* RhIrS$_3$ in R$\bar{3}$: r2SCAN+rVV10 net spin moment 0.0 Bohr magnetons per atom